With one-shot HSE06 on r2SCAN+rVV10 orbitals and geometries, we obtain for a Pca2_1 Hf0.5Zr0.5O2 (100) slab in vacuum (6 cation layers) (polar axis c, Hf and Zr in alternate planes, with 2 NH3 taken up on each face per 26 Å² cell) (remark: not checked against measurements; sensitive to the arrangement of H; the k-mesh can miss a band edge) an ionization energy at the positive polar face of 4.27 eV and a VBM depth below the vacuum level of the negative polar face of 4.99 eV.
With r2SCAN+rVV10, we obtain for a free-standing (111) film of 4 cation layers cut from polar orthorhombic (Pca21) HfO2 (polar axis c, with 1 × (F⁻ added on the positive face and O replaced by F on the negative face) per 45 Å² cell) (remark: not checked against measurements; the k-mesh can miss a band edge) an ionization energy at the positive polar face of 7.62 eV, a VBM depth below the vacuum level of the negative polar face of 7.03 eV, a χ (P⁺ surface) of 2.92 eV, an electron affinity (negative polarization face) of 2.34 eV and a computed band gap (counting any surface states) of 4.69 eV.
Calculations on a Pca2_1 ZrO2 (111) slab in vacuum (5 cation layers) (polar axis c, at -3% biaxial strain, with 1 × (OH⁻ added on the positive face and H⁺ added on the negative face) per 43 Å² cell) with r2SCAN+rVV10 (remark: the same calculation in HSE06 missed its lab check; sensitive to the arrangement of H; the k-mesh can miss a band edge) yield a bulk-referenced ionization potential of the positively polarized surface of 6.63 eV and an ionisation energy from the bulk band edge (polarisation's negative face) of 6.71 eV.